Calculated properties

r²SCAN predicts that RuPd$_{2}$ZrSi$_{4}$ (Pm) has a density of states within about 0.2 eV of the Fermi level of 0.403 states/eV per atom.

BEEF-vdW predicts that AlCu$_{3}$Te$_{4}$ (I$\bar{4}$2m) (uniaxially strained by +2% along [001]) has a density of states within about 0.2 eV of the Fermi level of 0.611 states/eV per atom.